Calculated properties

| Compound | Symmetry | Case | Method | Remark | γ$_{surf}$ [J m⁻²] |
|---|---|---|---|---|---|
| monoclinic Ni$_6$CoFe$_3$ | P2$_1$/m | (010) face, 6.0 Å thick | MEAM (force field) | - | 1.89 |
| orthorhombic NiCo$_2$AgF$_8$ | Cmmm | (010) face, 10.2 Å thick | r2SCAN | not the ground state | 0.36 |
| tetragonal FeMn$_2$B$_2$ | P4/mbm | (101) face, 9.0 Å thick | PBEsol | - | 3.52 |
| Hf2Ta3VC6 | C2/m | (100) surface, 9.4 Å film | HSE12s | doubtful: it includes the strain energy of another functional's geometry | 3.83 |
| orthorhombic Ca$_2$PF | Pmmn | (010) face, 6.4 Å thick | SevenNet-l3i5 (machine-learned potential) | - | 0.74 |
| orthorhombic Mo$_6$W$_5$V | Immm | (001) face, 13.3 Å thick | HSE06 | doubtful: it includes the strain energy of another functional's geometry | 3.48 |
| Pt2Pd8Bi | C2/m | (100) surface, 20.7 Å film | PET-OMAD-S (machine-learned potential) | - | 2.12 |
| tetragonal Cu$_2$HfSi$_2$ | I4/mmm | (100) face, 3.7 Å thick | r2SCAN | - | 1.90 |